When the surface reaction AlI* + H* = Al* + HI* on the Al/Co-terminated (110) facet of CoAl is calculated with optB88-vdW//rev-vdW-DF2 (remark: this method puts whole depositions too far uphill), the reaction energy for separately adsorbed reactants and products is 2.13 eV.
We ran a collision-limit estimate on PBE0-D3(BJ) on the gas-phase reaction BH2Br → BHBr + H (remark: not checked against measurements) and found that its log10 of an upper bound on the high-pressure rate constant in s⁻¹ at 200 °C is -29.3, its log10 of an upper bound on the high-pressure rate constant in s⁻¹ at 300 °C is -21.2 and its log10 of an upper bound on the high-pressure rate constant in s⁻¹ at 400 °C is -15.5.
When the V_O+H complex in a-InZnO with In:Zn = 1:3 (q = -1, H–Zn = 1.65 and 1.68 Å, nearest O at 2.53 Å from H) is calculated with DFT-r2SCAN (remark: a learned potential made the glass; this method's wavenumbers just missed their lab check), the highest hydrogen mode frequency, harmonic is 1646 cm-1 and the net Bader charge of H is -0.44 e.
We ran DFT-r2SCAN on an O atom (bonded to 4 In at 2.16 to 2.22 Å) in amorphous indium gallium zinc oxide with an atomic ratio of In:Ga:Zn = 2:1:1 (defect-free quenched configuration #3) (remark: such values missed their lab check; a learned potential made the glass) and found that its nuclear quadrupole coupling constant C_Q of ¹⁷O is -1.22 MHz and its ηQ is 0.56.
When electron-impact ion-pair formation from gas-phase MnOCl₂ giving MnCl₂⁺ and O⁻ is calculated with r2SCAN-D4//ωB97X-D3(BJ) (remark: not checked against measurements), the thermodynamic threshold energy at 0 K is 12.04 eV.
When the reaction [C4H10O3Si]H* + MoCl5 → [C4H10O3Si]MoCl4* + HCl at a full inhibitor layer of butyltrihydroxysilane (bound by Si(nBu)(OH)3 → SiC4H11O3* + ½ H2; 5.6 per nm²) on TiN (100), bare (supercell area of 1.78 nm²) is calculated with r2SCAN+rVV10 (remark: not checked against measurements; from a constrained structure, not a true saddle; the adsorbed precursor is ionized, so this holds only at about one per cell), the activation barrier relative to the adsorbed state is 5.17 eV.
We ran HSE06 on r2SCAN geometries on a Zn atom (neighbours O at 1.90, 1.95 and 2.09 Å; nearest metal Zn at 2.66 Å; 1.29 Å from the defect) with the most spin in its sphere at an O vacancy (charge +1; the missing O was bonded to 1 In and 3 Zn; nearest metals Zn at 1.3 Å, Zn at 1.7 Å, Zn at 2.3 Å, In at 2.6 Å and Zn at 3.3 Å) in amorphous In-Zn oxide (In:Zn = 1:5) (remark: not checked against measurements; a learned potential made the glass; it may ionize in a larger cell; the isotropic part lacks core polarization; this form is never the stable one in HSE06) and found that its a_iso(⁶⁷Zn) is 276 MHz, its zinc-67 principal hyperfine parameter A of smallest magnitude is 265 MHz, its intermediate-magnitude ⁶⁷Zn A-tensor principal component is 268 MHz and its ⁶⁷Zn HFC tensor principal value of greatest magnitude is 295 MHz.
When Sn_Rh at the (111) CTB in rhodium (Rh) (space group Fm-3m, no. 225) is calculated with DFT-r2SCAN (remark: this method missed its lab check), the Δγ per 1% of sites (dilute random solution estimate) is -3.7 mJ/m².
We ran ωB97M-V//ωB97X-D3(BJ) on gaseous MnO2F (name: fluorodioxomanganese) (remark: a ground state's spin is unsure) and found that its spin degeneracy of the electronic ground state is 3.
When gaseous P(OH) is calculated with PBE0-D3(BJ), the coordination bond length P-O, central atom to ligand is 1.636 angstrom, the central P atomic charge from intrinsic atomic orbitals is 0.34 e and the Q_Bader of the central P is 0.73 e.
We ran a collision-limit estimate on r2SCAN-D4//PBE0-D3(BJ) on the gas-phase reaction AsH2(NEt2) → AsH2 + NEt2 (remark: not checked against measurements) and found that its log10 of an upper bound on the high-pressure rate constant in s⁻¹ at 200 °C is -2.4, its log10 of an upper bound on the high-pressure rate constant in s⁻¹ at 300 °C is 1.2 and its log10 of an upper bound on the high-pressure rate constant in s⁻¹ at 400 °C is 3.8.
When the reaction MoCl5 → MoCl5* (between the inhibitors) at a full inhibitor layer of trimethoxy(propyl)silane (bound by Si(nPr)(OMe)3 → SiC6H15O3* + ½ H2; 1.8 per nm²) on bare platinum(111) (supercell area of 1.67 nm²) is calculated with rev-vdW-DF2//r2SCAN+rVV10 (remark: not checked against measurements; the adsorbed precursor is ionized, so this holds only at about one per cell; the inhibitors move aside, over an unknown barrier; the top may be a constrained point on the way into the layer), the activation barrier relative to the adsorbed state is 0.39 eV.